First-principles data

At the r2SCAN level, MoP (Cmcm) (on the lattice of CrP) shows a minimum optical phonon frequency ω_min at the Γ point (imaginary modes negative) of 174.5 cm⁻¹. At the SevenNet-0 (machine-learned potential) level, Ga4Pb3BaO10 (P1, triclinic) shows a minimum optical phonon frequency ω_min at the Γ point (imaginary modes negative) of 36.59 cm⁻¹. At the PET-OMat-S (machine-learned potential) level, atokite (SnPd3) (+2.4% (001) biaxial strain) shows a minimum optical phonon frequency ω_min at the Γ point (imaginary modes negative) of 84.95 cm⁻¹. At the PBEsol level, ZnNiY2 (P4/mmm, tetragonal) shows a minimum optical phonon frequency ω_min at the Γ point (imaginary modes negative) of 95.33 cm⁻¹. At the r2SCAN level, NaLiV2S4 (P-3m1) shows a minimum optical phonon frequency ω_min at the Γ point (imaginary modes negative) of 68.23 cm⁻¹. At the HSE06 level, ordered In0.25Al0.75P0.5Sb0.5 (P3m1, trigonal) shows a minimum optical phonon frequency ω_min at the Γ point (imaginary modes negative) of 45.15 cm⁻¹. According to SevenNet-l3i5 (machine-learned potential), Nb6C2ON3 (Cm, monoclinic) (-1.2% (001) biaxial strain) has a minimum optical phonon frequency ω_min at the Γ point (imaginary modes negative) of 127.6 cm⁻¹. According to SevenNet-l3i5+D3(BJ) (machine-learned potential), Sb2Se2Te (R3m, rhombohedral) (uniaxial strain ∥ [1-100]: +2.4%) has a minimum optical phonon frequency ω_min at the Γ point (imaginary modes negative) of 38.68 cm⁻¹. According to rVV10, β-PbO (Pbcm) (-1% biaxial strain in the (100) plane) has a minimum optical phonon frequency ω_min at the Γ point (imaginary modes negative) of 57.41 cm⁻¹. According to HSE06, BiTiS2 (P-6m2, hexagonal) has a minimum optical phonon frequency ω_min at the Γ point (imaginary modes negative) of 47.43 cm⁻¹. According to PBEsol, NbZr5C2N4 (P-6m2, hexagonal) has a minimum optical phonon frequency ω_min at the Γ point (imaginary modes negative) of 76.55 cm⁻¹, a phonon-limited in-plane resistivity ρab at 300 K of 27.48 μΩ-cm, an e-ph resistivity at 300 K (I ∥ c) of 23.14 μΩ-cm, a λe-ph of 0.286 and an electron MFP at 300 K of 9.484 nm. According to HSE06, AuZrGe2 (P4/nmm, tetragonal) has a minimum optical phonon frequency ω_min at the Γ point (imaginary modes negative) of 20.51 cm⁻¹.